(110)-oriented ordered Mg₀.₂₅Zn₀.₇₅Se surface (P4̄3m, cubic), top layer MgZnSe₂, then Zn₂Se₂, from the bulk band edges by DFT-r2SCAN => valence band maximum below the vacuum level 5.99 eV
(102̄)-oriented BiSbTe₃ surface (P2₁/m, monoclinic), top layer Te, then BiTe, Sb and Te, from the bulk band edges by DFT-HSE06 => valence band maximum below the vacuum level 5.29 eV
ringwoodite (magnesium orthosilicate), (111) slab, top layer half a layer of Mg, then 4 O, from the bulk band edges by DFT-r2SCAN => valence band maximum below the vacuum level 4.54 eV
AgAlO2 (Pna21), (010) surface, ending in O over AgAl, from the bulk band edges by DFT-HSE06 => valence band maximum below the vacuum level 7.38 eV
(001)-oriented CdPSbSn surface (Cc, monoclinic), top layer half a layer of SbP, then CdSn, from the bulk band edges by DFT-HSE06 => valence band maximum below the vacuum level 5.03 eV
K3NbS4 (Pnma), (011) surface, ending in S over KS, from the bulk band edges by r2SCAN+rVV10 => valence band maximum below the vacuum level 5.60 eV
(100)-oriented AsLiMgO₄ surface (Pnma, orthorhombic), top layer Mg, then 2 O, from the bulk band edges by DFT-r2SCAN => valence band maximum below the vacuum level 6.39 eV
(101)-oriented Al₂AuCuTe₄ surface (I4̄, tetragonal), top layer Cu, then Te, from the bulk band edges by DFT-HSE06 => valence band maximum below the vacuum level 5.29 eV
strontium nitride fluoride (Sr₂NF) (Fd3̄m, cubic), (100) slab, top layer Sr, then NF, from the bulk band edges by DFT-HSE06 => valence band maximum below the vacuum level 2.97 eV
(001)-oriented BaBiLaO₆Sr surface (P1̄, triclinic), top layer O, then O and LaBi, from the bulk band edges by DFT-HSE06 => valence band maximum below the vacuum level 5.79 eV
(110)-oriented P₄S₁₂U surface (I4₁/a, tetragonal), top layer half a layer of S, then half a layer of S, S, P, P, S, S, S, U, S, S, S, P, P, S and 2 S, from the bulk band edges by DFT-HSE06 => valence band maximum below the vacuum level 7.10 eV
(100)-oriented enargite-type copper selenophosphate surface, top layer half a layer of Cu₂Se₂, then CuPSe₂, from the bulk band edges by DFT-HSE06 => valence band maximum below the vacuum level 5.99 eV
iridium trifluoride (IrF₃) (R3̄c, rhombohedral), (101̄0) slab, top layer IrF₃, then IrF₃, from the bulk band edges by DFT-HSE06 => valence band maximum below the vacuum level 7.08 eV
VSb2O5 (Pnma), (011) surface, ending in O over Sb, O and VO, from the bulk band edges by DFT-HSE06 => valence band maximum below the vacuum level 6.44 eV
calcium hexaaluminate (CaAl₁₂O₁₉) (P6₃/mmc, hexagonal), (101̄2) slab, top layer half a layer of Al, then AlO, from the bulk band edges by DFT-r2SCAN => valence band maximum below the vacuum level 6.48 eV
(101)-oriented CuN₂P surface (I4̄2d, tetragonal), top layer half a layer of Cu, then N, from the bulk band edges by DFT-HSE06 => valence band maximum below the vacuum level 6.40 eV
(101̄)-oriented double perovskite O₆SbSmSr₂ surface, top layer O, then O and O, from the bulk band edges by DFT-r2SCAN (remark: 4f levels left out) => valence band maximum below the vacuum level 6.08 eV
(101̄)-oriented HfSSe₂ surface (P2₁/m, monoclinic), top layer S, then 2 Se, from the bulk band edges by r2SCAN+rVV10 => valence band maximum below the vacuum level 5.46 eV
(010)-oriented F₁₂MnSb₂ surface (P1̄, triclinic), top layer half a layer of F, then Sb, half a layer of F and Mn, from the bulk band edges by r2SCAN+U+rVV10 => valence band maximum below the vacuum level 9.61 eV
vendidaite (Al₂(SO₄)(OH)₃Cl·6H₂O), (111̄) slab, top layer O (out of OH₂), then H, 2 H (out of OH₂) and H, from the bulk band edges by DFT-HSE06 => valence band maximum below the vacuum level 8.70 eV
NaAuO2 (Cmcm), (110) surface, ending in Na over 2 O, from the bulk band edges by DFT-r2SCAN => valence band maximum below the vacuum level 4.86 eV
TlTmSe2 (R-3m), (0001) surface, ending in half a plane of Tl over Se, from the bulk band edges by r2SCAN+rVV10 (remark: 4f levels left out) => valence band maximum below the vacuum level 3.63 eV
(101̄)-oriented Ba₂SiTe₄ surface (P2₁/m, monoclinic), top layer Ba, then Te, from the bulk band edges by r2SCAN+rVV10 => valence band maximum below the vacuum level 4.16 eV
Ba2GeTe2Se2 (P21/m), (10-1) surface, ending in Ba over Te, from the bulk band edges by r2SCAN+rVV10 => valence band maximum below the vacuum level 4.22 eV